| Formula | Space group | Case | Theory | Remark | Result |
|---|---|---|---|---|---|
| W in place of one Si atom in the top plane of the Ru/Si-terminated CsCl-type RuSi(110) surface | - | - | RPBE on rescaled rev-vdW-DF2 geometries | the same calculation in rev-vdW-DF2 missed its lab check on pure metals | energy to replace one silicon atom with tungsten using the elemental solids as reservoirs 2.00 eV; energy of the impurity at this site relative to the same kind of site 4.2 Å deep (negative means more stable here) -0.08 eV |
| clean C54-TiSi₂(001) surface | - | reaction Hf(NMe2)4 → C8H23HfN4* + H* (by C-H scission; Hf(NMe2)4 = tetrakis(dimethylamido)hafnium) at a full inhibitor layer of (dimethylamino)trimethylsilane (bound by SiMe3(NMe2) → SiC3H9* + C2H6N*; 1.3 per nm²), 1.57 nm² supercell, gas pressure 10 Pa | transition-state theory on optB88-vdW//r²SCAN+rVV10 | not checked against measurements; the slab has a lower form; with estimated vibrations | E_a(from adsorbed state, 250 °C) in the Arrhenius rate law 1.04 eV; decadic logarithm of the rate coefficient in s⁻¹ for reaction out of the adsorbed state at 250 °C -1.9; log10 of the backward rate constant (s⁻¹) at 250 °C 7.8; log10 of the reaction probability per surface collision at 250 °C -13.2 |
| sapphire (Al₂O₃) | - | interstitial iron atom (Feᵢ), charge 0, spin 1, about S6 symmetry, nucleus: O with 4 Al at 1.86 to 1.98 Å, 4.65 Å from the atom with the most spin, mean of 6 alike | PBEsol on HSE06 geometries | - | isotropic part of the ¹⁷O hyperfine tensor -1.45 MHz; oxygen-17 anisotropic hyperfine constant b, defined by A∥ = a + 2b -0.18 MHz; electric quadrupole interaction constant eQV_zz/h of O-17 2.21 MHz; net unpaired spin inside the atomic Voronoi polyhedron 0.002 electrons |
| amorphous Ta2O5 with 4.7 OH per nm² | - | reaction O-H* + MoO2Cl2 → O-MoOCl2(OH)* at a full inhibitor layer of butylphosphonic acid (bound by BuPO3H2 + OH* → PC4H10O3* + H2O; 4.7 per nm²), less one molecule per cell,, 1.27 nm² cell, gas at 10 Pa | transition-state theory on rev-vdW-DF2//r²SCAN+rVV10 | not checked against measurements; a surface atom is drawn up, over an unknown barrier; an unconfirmed saddle; one patch of a glass that a learned potential made; the product can fall back, so it assumes a further step that takes 1 s; the reference layer relaxed to a lower form; the slab has a lower form; with estimated vibrations | lg(r_net / s⁻¹) per site, competing pathways excluded, T = 250 °C -15.4; lg(r_net / s⁻¹) per site, competing pathways excluded, T = 400 °C -15.1; lg(r_net / s⁻¹) per site, competing pathways excluded, T = 550 °C -14.8 |
| (benzene)(1,3-cyclohexadiene)ruthenium adsorbed on amorphous SiO2 with 4.1 Si-CH3 per nm² | - | molecularly adsorbed at 0.69 per nm² | r²SCAN+rVV10 | not checked against measurements; one small patch, and a learned potential made the glass | adsorption energy E_ads (negative = exothermic) -0.60 eV |
| wurtzite-structure AlN with 16.7% of its cation sites occupied by Yb | - | fully relaxed, single Al₄₀Yb₈N₄₈ SQS | LDA | - | static dielectric constant in the c-plane, strain-clamped 9.00; low-frequency dielectric constant for E ∥ c, clamped cell 11.26 |
| MoOF₂ adsorbed on the Mo (111) facet | - | - | r²SCAN+rVV10//rev-vdW-DF2 | the same calculation in rev-vdW-DF2 missed its lab check on binding energies | harmonic-oscillator adsorption free energy at 10 Pa, 200 °C -4.92 eV; harmonic-oscillator adsorption free energy at 10 Pa, 300 °C -4.62 eV; harmonic-oscillator adsorption free energy at 10 Pa, 400 °C -4.32 eV |
| tetragonal BaTiO3 | P4mm | interstitial Si, with the pure elements as reservoirs | rev-vdW-DF2 with HSE06 band edges | the perfect host is probably unstable at 0 K; a lower state may be missing; not checked against measurements | formation energy with the Fermi level at midgap -1.07 eV; stable charge state q at midgap E_F 4 e |